Formula & Symmetry & Case & Method & Remark & Calculated band gap [eV] & measured \\
\hline
Sc4C2SbAs & P-6m2 & +1% biaxial strain in the (11-20) plane & LDA & - & 0.00 & - \\
IrCo$_{4}$Al$_{5}$ & P4/mmm & - & HSEsol & - & 0.00 & - \\
PtS$_{2}$ & P6$_{3}$mc & - & QSGW & - & 1.66 & PtS2 (P-3m1): band gap 0.95 eV \\
Mo2Co5Ru & Amm2 & - & HSE06 & - & 0.00 & - \\
CsInI3 & R-3c & on the lattice of CsInBr3 & HSE06 & - & 0.00 & - \\
SiO2 & I41/amd & - & HSE06 & - & 7.45 & SiO2 (phase not stated): band gap 9.0 eV (300 K) \\
Fe$_{2}$Ni & Immm & +2% biaxial strain in the (010) plane, other dimensions held & PBEsol & - & 0.00 & - \\
gamma-MgH$_{2}$ & - & +1.6% uniaxial strain along [010] & PBE0 & - & 5.55 & - \\
MgS & P3m1 & - & PBEsol & - & 3.32 & - \\
BaCO$_{3}$ & R32 & - & RS-DDH & - & 7.75 & - \\
Ag$_{2}$Cu$_{3}$CoSn$_{2}$ & Pm & - & PBEsol & - & 0.00 & - \\
In$_{4}$Al$_{3}$P$_{5}$As$_{2}$ & R3m & - & HSE06 & - & 1.76 & - \\
ZrTaNi$_{2}$Ge$_{4}$ & P4mm & +3.6% shear strain between [001] and [100] & PBEsol+DMFT & - & 0.00 & - \\
ordered GeSe$_{0.75}$Te$_{0.25}$ & - & 2D form & GW (G0W0 from r2SCAN) & - & 1.36 & - \\
Co4Ru5 & I4/mmm & +2% uniaxial strain along [110] & mTASK & - & 0.00 & - \\
C$_{10}$H$_{8}$Cl$_{2}$AgI$_{2}$N$_{2}$ & P$\bar{1}$ & - & HSE06+D3(BJ) & doubtful: a missing or small moment may come from starting with too little spin, or none & 0.00 & - \\